Calculated properties

PBEsol predicts that a (001) slab of InP (P42/mnm) (10.4 Å thick layer) has a calculated energy band gap of 0.72 eV. Experiment gives bulk InP (zinc-blende, F-43m) a band gap of 1.29 eV.
r²SCAN predicts that neutral scandium on the cobalt site in C15 ScCo2 (simulation box of 24 atoms) has a mean density of states in a window of roughly ±0.4 eV centred on E_F of 0.829 states/eV per atom, a spin polarisation near the Fermi level of -36.68 %, a total spin magnetic moment of the cell of 14.73 μ_B and a largest on-site spin moment of 1.574 μ_B.